First-principles data

crystal	system	functional	remark	specific resistance [fΩ m²]	mean electron reflection probability [%]	Landauer conductance per area [×10¹⁵ S/m²]
the Si-terminated fluorite CoSi2(111) / 7 atomic planes of N-terminated rock-salt TaN(111) / Si-terminated fluorite CoSi2(111) junction	listed from the bottom up, matched at 9:13:9 surface cells, strained by up to 0.4%, each crystal's close-packed rows turned from the last one's by 14° then 14°, the two leads aligned	PBEsol + Landauer transport	the same calculation in r2SCAN missed its lab check on sharp joins of pure metals; an idealized interface; a form of nearly equal energy has another resistance; a layer is distorted or partly rebuilt; this functional has a lower form; tunneling, so only an order of magnitude	141	99.2	0.007027